Simulation summary

When tetragonal CdFe2Te4 in I-42m is calculated with r2SCAN, the volume is 31.2 Å³/atom.